crystal & space group & theory & result \\
\hline
Sr$_{3}$GaTi$_{2}$O$_{9}$ & P$\bar{3}$m1, trigonal & r2SCAN meta-GGA & Curie temperature 46 K \\
KPbCo$_{2}$Cl$_{8}$ & R$\bar{3}$, rhombohedral & r2SCAN meta-GGA & Curie temperature 48 K; mean field temperature 61 K; Curie Weiss temperature 61 K; magnon bandwidth 15 meV; spin wave stiffness 56 meV Å²; exchange stiffness 0.50 pJ/m \\
Zr$_{2}$Co$_{3}$Ni & R$\bar{3}$m, rhombohedral & r2SCAN meta-GGA & Curie temperature 532 K; spin wave stiffness 258 meV Å²; exchange stiffness 4.1 pJ/m \\
CaLaMgAg & P4mm, tetragonal & r2SCAN meta-GGA & Curie temperature 27 K; mean field temperature 58 K; Curie Weiss temperature 58 K; magnon bandwidth 207 meV \\
EuIr$_{2}$Ge$_{2}$ & I4/mmm, tetragonal & r²SCAN+U & Curie temperature 13 K; mean field temperature 14 K; Curie Weiss temperature 14 K; magnon bandwidth 1.8 meV \\
MgZr$_{3}$Mn$_{2}$ & P4/mmm, tetragonal & r2SCAN meta-GGA & Curie temperature 795 K; mean field temperature 1040 K; Curie Weiss temperature 1040 K; magnon bandwidth 287 meV \\
Sc$_{6}$VBi$_{2}$ & P$\bar{6}$2m, hexagonal & r2SCAN meta-GGA & Curie temperature 404 K; mean field temperature 584 K; Curie Weiss temperature 584 K; magnon bandwidth 245 meV \\
Li$_{4}$RhO$_{4}$ & P$\bar{1}$, triclinic & r2SCAN meta-GGA & Curie temperature 12 K; mean field temperature 63 K; Curie Weiss temperature 63 K; magnon bandwidth 77 meV; spin wave stiffness 13 meV Å²; exchange stiffness 0.06 pJ/m \\